DFT results

## polar o-HfO2 with 6.25% of the cations replaced by In and 1.56% of the O sites left vacant as compensation, (111)-oriented film at +2% epitaxial strain, biaxial, one Hf30In2O63 special quasirandom structure, uniform switching in which polar layers become spacers and vice versa
r2SCAN+rVV10 results
remark: not checked against measurements
relative energy of the reversed state (initial state = 0, dopants not redistributed): 3.3 meV per formula unit
half of the polarisation reversal 2P_s along the c-axis: 45.3 μC/cm²
spontaneous polarisation normal to the film surface, Ps,⊥: 25.8 μC/cm²

## polar orthorhombic (Pca21) Hf0.5Zr0.5O2 with Al on 3.12% of the cation sites, Sc on 3.12% of the cation sites and compensating vacancies on 1.56% of the O sites, stress-free, one quasi-random Hf15Zr15AlScO63 cell, uniform polarization reversal with the polar and spacer layers swapping roles
r2SCAN+rVV10 results
remark: not checked against measurements
relative energy of the reversed state (initial state = 0, dopants not redistributed): 20.6 meV per formula unit
half of the polarisation reversal 2P_s along the c-axis: 47.0 μC/cm²